Relaxed structures from a DFT study of HfCp(NH)Cl3 adsorbed on Hf/N-terminated HfN(100)

They can include metastable forms and reference structures, such as a clean host or a free molecule. Learned potentials proposed many of the starting structures, and made any amorphous part.

A slab (C5Cl3H6Hf61N61), relaxed in rev-vdW-DF2 with the first 60 atoms held:
136
Lattice="13.205 0 0 -6.2141 11.6514 0 0 0 25" pbc="T T F"
N 0.01 0 6
Hf 8.166 0.388 6
N 3.117 0.777 6
Hf 11.273 1.165 6
N 6.224 1.554 6
Hf 1.175 1.942 6
N 9.331 2.33 6
Hf 4.282 2.719 6
N -0.767 3.107 6
Hf 7.389 3.495 6
N 2.34 3.884 6
Hf 10.496 4.272 6
N 5.447 4.661 6
Hf 0.398 5.049 6
N 8.554 5.437 6
Hf 3.505 5.826 6
N -1.544 6.214 6
Hf 6.613 6.603 6
N 1.563 6.991 6
Hf -3.485 7.379 6
N 4.671 7.768 6
Hf -0.378 8.156 6
N 7.778 8.544 6
Hf 2.729 8.933 6
N -2.32 9.321 6
Hf 5.836 9.71 6
N 0.787 10.098 6
Hf -4.262 10.486 6
N 3.894 10.875 6
Hf -1.155 11.263 6
Hf 0.01 0 8.265
N 8.166 0.388 8.265
Hf 3.117 0.777 8.265
N 11.273 1.165 8.265
Hf 6.224 1.554 8.265
N 1.175 1.942 8.265
Hf 9.331 2.33 8.265
N 4.282 2.719 8.265
Hf -0.767 3.107 8.265
N 7.389 3.495 8.265
Hf 2.34 3.884 8.265
N 10.496 4.272 8.265
Hf 5.447 4.661 8.265
N 0.398 5.049 8.265
Hf 8.554 5.437 8.265
N 3.505 5.826 8.265
Hf -1.544 6.214 8.265
N 6.613 6.603 8.265
Hf 1.563 6.991 8.265
N -3.485 7.379 8.265
Hf 4.671 7.768 8.265
N -0.378 8.156 8.265
Hf 7.778 8.544 8.265
N 2.729 8.933 8.265
Hf -2.32 9.321 8.265
N 5.836 9.71 8.265
Hf 0.787 10.098 8.265
N -4.262 10.486 8.265
Hf 3.894 10.875 8.265
N -1.155 11.263 8.265
Hf 8.166 0.387 10.528
Hf 11.299 1.18 10.521
Hf 4.258 2.71 10.526
Hf 7.389 3.498 10.528
Hf 10.516 4.261 10.53
Hf 0.398 5.02 10.521
Hf 3.497 5.81 10.523
Hf 6.614 6.601 10.524
Hf -3.487 7.378 10.528
Hf -0.377 8.157 10.528
Hf 2.728 8.933 10.525
Hf 5.846 9.724 10.523
Hf -4.266 10.511 10.526
Hf -1.168 11.271 10.532
N 0.013 0.007 10.569
N 3.109 0.782 10.586
N 6.218 1.556 10.568
Hf 1.166 1.948 10.579
N 9.338 2.328 10.572
N -0.764 3.105 10.595
N 2.335 3.877 10.57
N 5.441 4.655 10.566
N 8.562 5.433 10.569
N -1.538 6.209 10.572
N 1.56 6.98 10.571
N 4.671 7.767 10.57
N 7.779 8.553 10.566
N -2.325 9.326 10.568
N 0.782 10.101 10.564
N 3.902 10.883 10.571
Hf 6.228 1.555 12.712
Hf 9.318 2.327 12.713
Hf 5.457 4.661 12.709
Hf 8.55 5.44 12.715
Hf -1.546 6.228 12.712
Hf 1.564 7.003 12.71
Hf 4.672 7.767 12.71
Hf 7.782 8.535 12.709
Hf -2.32 9.317 12.712
Hf 0.787 10.098 12.712
Hf 3.884 10.869 12.71
Hf 3.133 0.767 12.832
N 11.255 1.158 12.78
N 4.3 2.723 12.799
Hf 2.361 3.906 12.801
N 10.488 4.277 12.837
N 0.396 5.069 12.779
N 3.514 5.841 12.812
N 5.826 9.695 12.813
N -4.258 10.469 12.8
N -1.145 11.257 12.834
Hf 6.991 11.622 12.798
N 8.168 0.387 12.861
N 7.389 3.497 12.861
N 6.611 6.604 12.857
N -3.487 7.379 12.861
N -0.377 8.155 12.861
N 2.731 8.932 12.855
N 1.17 1.944 12.959
Hf -0.779 3.114 12.967
N -0.686 3.071 15.084
Cl 3.136 0.772 15.423
Cl 2.45 4.09 15.385
Cl 6.874 11.448 15.386
H -1.427 3.569 15.583
Hf 0.863 2.118 15.882
H 11.666 2.716 17.849
H 0.483 4.511 17.84
C -0.482 2.494 17.962
C 0.579 3.436 17.962
H 12.734 0.267 18.123
C 0.08 1.202 18.109
C 1.798 2.719 18.122
H 2.795 3.151 18.132
C 1.489 1.341 18.208
H 2.206 0.529 18.29

A slab (C5Cl3H6Hf61N61), relaxed in rev-vdW-DF2 with the first 60 atoms held:
136
Lattice="13.205 0 0 -6.2141 11.6514 0 0 0 25" pbc="T T F"
N 0.01 0 6
Hf 8.166 0.388 6
N 3.117 0.777 6
Hf 11.273 1.165 6
N 6.224 1.554 6
Hf 1.175 1.942 6
N 9.331 2.33 6
Hf 4.282 2.719 6
N -0.767 3.107 6
Hf 7.389 3.495 6
N 2.34 3.884 6
Hf 10.496 4.272 6
N 5.447 4.661 6
Hf 0.398 5.049 6
N 8.554 5.437 6
Hf 3.505 5.826 6
N -1.544 6.214 6
Hf 6.613 6.603 6
N 1.563 6.991 6
Hf -3.485 7.379 6
N 4.671 7.768 6
Hf -0.378 8.156 6
N 7.778 8.544 6
Hf 2.729 8.933 6
N -2.32 9.321 6
Hf 5.836 9.71 6
N 0.787 10.098 6
Hf -4.262 10.486 6
N 3.894 10.875 6
Hf -1.155 11.263 6
Hf 0.01 0 8.265
N 8.166 0.388 8.265
Hf 3.117 0.777 8.265
N 11.273 1.165 8.265
Hf 6.224 1.554 8.265
N 1.175 1.942 8.265
Hf 9.331 2.33 8.265
N 4.282 2.719 8.265
Hf -0.767 3.107 8.265
N 7.389 3.495 8.265
Hf 2.34 3.884 8.265
N 10.496 4.272 8.265
Hf 5.447 4.661 8.265
N 0.398 5.049 8.265
Hf 8.554 5.437 8.265
N 3.505 5.826 8.265
Hf -1.544 6.214 8.265
N 6.613 6.603 8.265
Hf 1.563 6.991 8.265
N -3.485 7.379 8.265
Hf 4.671 7.768 8.265
N -0.378 8.156 8.265
Hf 7.778 8.544 8.265
N 2.729 8.933 8.265
Hf -2.32 9.321 8.265
N 5.836 9.71 8.265
Hf 0.787 10.098 8.265
N -4.262 10.486 8.265
Hf 3.894 10.875 8.265
N -1.155 11.263 8.265
Hf 8.18 0.412 10.53
Hf 11.26 1.191 10.521
Hf 1.165 1.949 10.525
Hf 4.285 2.716 10.528
Hf 7.418 3.495 10.521
Hf 0.374 5.044 10.526
Hf 3.503 5.829 10.528
Hf 6.623 6.597 10.525
Hf -3.478 7.355 10.526
Hf -0.388 8.139 10.533
Hf 2.727 8.934 10.524
Hf 5.832 9.71 10.528
Hf -4.258 10.485 10.528
Hf -1.154 11.262 10.524
N 0.004 0.005 10.571
N 3.114 0.778 10.564
N 6.232 1.558 10.571
N 9.334 2.336 10.595
N -0.771 3.108 10.57
N 2.334 3.887 10.566
Hf 10.491 4.262 10.578
N 5.455 4.657 10.571
N 8.557 5.434 10.571
N -1.55 6.203 10.585
N 1.556 6.986 10.567
N 4.673 7.766 10.564
N 7.783 8.54 10.566
N -2.321 9.312 10.567
N 0.789 10.101 10.577
N 3.894 10.884 10.571
Hf 3.119 0.775 12.713
Hf 6.21 1.553 12.712
Hf 2.35 3.884 12.709
Hf 5.437 4.663 12.709
Hf 1.57 6.991 12.712
Hf 4.669 7.769 12.713
Hf 7.774 8.553 12.709
Hf -2.323 9.327 12.712
Hf 0.784 10.094 12.715
Hf 3.9 10.863 12.712
Hf -6.197 11.643 12.709
N 8.161 0.381 12.833
N 11.282 1.147 12.783
N 1.191 1.932 12.816
Hf -0.736 3.095 12.799
N 7.368 3.494 12.781
N 0.417 5.053 12.799
Hf 8.529 5.458 12.801
Hf -1.535 6.229 12.833
N 6.596 6.612 12.816
N -3.491 7.397 12.798
N -0.373 8.166 12.832
N 4.285 2.718 12.862
N 3.504 5.827 12.861
N 2.726 8.935 12.856
N 5.834 9.711 12.862
N -4.261 10.486 12.861
N -1.152 11.261 12.856
Hf 9.326 2.32 12.966
N 10.494 4.268 12.953
N 9.369 2.411 15.085
Cl -0.566 2.983 15.389
Cl 8.351 5.545 15.387
Cl -1.54 6.23 15.423
H 8.874 1.668 15.585
Hf 10.318 3.958 15.889
H 9.848 1.524 17.837
H 7.938 3.441 17.827
C 10.007 2.592 17.958
C 9.006 3.598 17.958
H -0.976 2.732 18.14
C 11.264 3.228 18.12
C 9.65 4.854 18.129
H 9.162 5.824 18.144
C -2.162 4.625 18.224
H -1.393 5.388 18.318

A slab (C5Cl3H6Hf61N61), relaxed in rev-vdW-DF2 with the first 60 atoms held:
136
Lattice="13.205 0 0 -6.2141 11.6514 0 0 0 25" pbc="T T F"
N 0.01 0 6
Hf 8.166 0.388 6
N 3.117 0.777 6
Hf 11.273 1.165 6
N 6.224 1.554 6
Hf 1.175 1.942 6
N 9.331 2.33 6
Hf 4.282 2.719 6
N -0.767 3.107 6
Hf 7.389 3.495 6
N 2.34 3.884 6
Hf 10.496 4.272 6
N 5.447 4.661 6
Hf 0.398 5.049 6
N 8.554 5.437 6
Hf 3.505 5.826 6
N -1.544 6.214 6
Hf 6.613 6.603 6
N 1.563 6.991 6
Hf -3.485 7.379 6
N 4.671 7.768 6
Hf -0.378 8.156 6
N 7.778 8.544 6
Hf 2.729 8.933 6
N -2.32 9.321 6
Hf 5.836 9.71 6
N 0.787 10.098 6
Hf -4.262 10.486 6
N 3.894 10.875 6
Hf -1.155 11.263 6
Hf 0.01 0 8.265
N 8.166 0.388 8.265
Hf 3.117 0.777 8.265
N 11.273 1.165 8.265
Hf 6.224 1.554 8.265
N 1.175 1.942 8.265
Hf 9.331 2.33 8.265
N 4.282 2.719 8.265
Hf -0.767 3.107 8.265
N 7.389 3.495 8.265
Hf 2.34 3.884 8.265
N 10.496 4.272 8.265
Hf 5.447 4.661 8.265
N 0.398 5.049 8.265
Hf 8.554 5.437 8.265
N 3.505 5.826 8.265
Hf -1.544 6.214 8.265
N 6.613 6.603 8.265
Hf 1.563 6.991 8.265
N -3.485 7.379 8.265
Hf 4.671 7.768 8.265
N -0.378 8.156 8.265
Hf 7.778 8.544 8.265
N 2.729 8.933 8.265
Hf -2.32 9.321 8.265
N 5.836 9.71 8.265
Hf 0.787 10.098 8.265
N -4.262 10.486 8.265
Hf 3.894 10.875 8.265
N -1.155 11.263 8.265
Hf 8.162 0.395 10.536
Hf 11.28 1.158 10.526
Hf 1.202 1.945 10.527
Hf 4.256 2.706 10.528
Hf 7.384 3.487 10.526
Hf 10.493 4.277 10.531
Hf 0.421 5.033 10.528
Hf 3.491 5.796 10.529
Hf 6.612 6.603 10.525
Hf -3.482 7.383 10.537
Hf -0.38 8.153 10.537
Hf 2.733 8.93 10.532
Hf 5.837 9.72 10.537
Hf -4.269 10.501 10.511
Hf -1.154 11.276 10.511
N 0.014 0.009 10.608
N 3.119 0.778 10.583
N 6.217 1.556 10.61
N 9.334 2.329 10.573
N -0.763 3.106 10.575
N 2.34 3.877 10.594
N 5.443 4.652 10.571
N 8.549 5.438 10.562
N -1.534 6.209 10.576
N 1.565 6.983 10.574
N 4.668 7.755 10.575
N 7.778 8.554 10.569
N -2.322 9.331 10.591
N 0.786 10.102 10.571
N 3.892 10.877 10.568
N 1.155 1.947 12.713
Hf 9.328 2.335 12.717
N 4.299 2.736 12.719
Hf -0.774 3.109 12.715
Hf 5.453 4.662 12.713
Hf 8.559 5.442 12.712
Hf -1.554 6.224 12.719
Hf 1.565 6.982 12.717
Hf 4.674 7.773 12.715
Hf 7.776 8.538 12.713
Hf 0.794 10.092 12.715
N -4.299 10.466 12.742
Hf 3.893 10.871 12.717
N -1.111 11.263 12.742
Hf 0.012 0.017 12.843
Hf 3.134 0.693 12.812
N 11.266 1.17 12.832
Hf 6.214 1.565 12.838
N 7.391 3.503 12.832
N 0.404 5.034 12.825
N 3.504 5.809 12.819
Hf -2.318 9.325 12.759
N 8.164 0.39 12.866
N 10.498 4.275 12.862
N 6.607 6.6 12.856
N -3.488 7.384 12.872
N -0.373 8.153 12.871
N 2.735 8.921 12.863
N 5.837 9.709 12.863
Hf 2.363 3.789 13.068
N 2.397 3.636 15.15
Cl -2.743 11.022 15.274
Cl 0.444 0.723 15.414
Cl 5.521 1.991 15.426
H 2.149 4.448 15.723
Hf 2.882 1.834 15.926
C 1.666 2.364 18.044
H 0.631 2.685 17.955
H 2.808 4.289 17.984
H 1.482 0.133 18.144
C 2.115 1.017 18.15
C 3.957 2.383 18.144
H 4.988 2.725 18.146
C 2.807 3.205 18.057
C 3.529 1.029 18.209
H 4.176 0.157 18.254
